DFT results

When Co2PdSe4 (Fd-3m) is calculated with r²SCAN, the K$_{0}$ is 107 GPa.
When Mn$_{2}$CoS$_{4}$ (Fd$\bar{3}$m) is calculated with r²SCAN, the K$_{0}$ is 75 GPa.
We ran r²SCAN+U on orthorhombic CoHoO$_{3}$ and found that its K$_{0}$ is 227 GPa.
We ran r²SCAN on FeScGe (P4/nmm) and found that its K$_{0}$ is 107 GPa.
We ran r²SCAN on GaVSc$_{2}$C (P4/mmm) and found that its K$_{0}$ is 119 GPa.
We ran r²SCAN on SnPdNiMg (F$\bar{4}$3m) and found that its K$_{0}$ is 127 GPa.
We ran r²SCAN on Al$_{3}$CuSc$_{2}$YGe$_{2}$ (Amm2) and found that its K$_{0}$ is 97 GPa.
When BaCuScSeS2 (Cmcm) is calculated with r²SCAN, the K$_{0}$ is 58 GPa.